According to LAK, the neutral V_Sb defect (next to 1 Se and 5 Te) in a sheet of Sb6SeTe8 (30-atom supercell) has a work function φ of 4.64 eV. At the r2SCAN level, a slab model of the (110) surface of NbRhAl2 intermetallic (≈8-Å-thick layer with the outermost Al substituted by Co, indices in the ordered crystal's lattice basis) (remark: doubtful) shows a work function φ of 4.40 eV. At the r2SCAN level, a (10-10) slab of trigonal titanium indium oxide Ti6In2O (space group P-3m1, No. 164) (20.3 Å thin film) shows a work function φ of 4.19 eV. According to HSE12s, a (001) slab of monoclinic Pt3Sn4 intermetallic (space group C2/m, No. 12) (16.2 Å thin film) has a work function φ of 4.54 eV. At the HLE17 level, a 2D sheet of monoclinic ZrPt2Se4Te2 (space group Cm, No. 8) (2L) (remark: doubtful) shows a work function φ of 6.29 eV. According to r2SCAN, a (101) slab of tetragonal Mg4GaSn intermetallic (space group P4/mmm, No. 123) (3.8 Å thin film) has a work function φ of 3.72 eV. According to HSE06, a (11-20) slab of rhombohedral yttrium gallium selenide Y2Ga2Se (space group R-3m, No. 166) (8.2 Å thin film) has a work function φ of 3.69 eV. According to r2SCAN, a (100) slab of orthorhombic calcium nickel gallium carbide Ca2Ni2GaC (space group Immm, No. 71) (6.0 Å thin film) has a work function φ of 3.73 eV. According to OFR2, a (0001) film of Co2Se3 (about 10 Å thick, with Fe for the outermost Co) (remark: doubtful: the cells may differ in a second way, such as a distortion that only some of them made, so their differences needn't come from the stated change) has a work function φ of 5.14 eV. According to LDA, a (001) slab of tetragonal MnPd4 intermetallic (space group I4/m, No. 87) (7.8 Å thin film) (remark: not the ground state) has a work function φ of 5.19 eV. According to PBEsol, a (001) slab of orthorhombic lead cadmium telluride Pb2CdTe3 (space group Immm, No. 71) (6.6 Å thin film) has a work function φ of 4.27 eV. At the r2SCAN level, a (101) slab of tetragonal scandium nickel aluminum nitride ScNiAlN (space group P4/nmm, No. 129) (9.4 Å thin film) shows a work function φ of 3.67 eV.